First-principles data

crystal  space group  theory  remark  highest optical phonon frequency at Γ [cm^-1]
ordered W1.5Mo0.5CSi  P3m1  PBEsol  without LO-TO splitting  630
BeCs4Sb2  R-3m  HSE06  without LO-TO splitting  704
ordered LiCaBr0.5Cl2.5  P1  PBEsol  without LO-TO splitting  290
MgBa2S2Cl2  I4/mmm  BLYP  without LO-TO splitting  321